r2SCAN+rVV10 with HSE06 band edges gives GaS3Y [Ama2, #40] a p type limit above valence band of 0.63 eV and a n type limit below conduction band of 0.16 eV.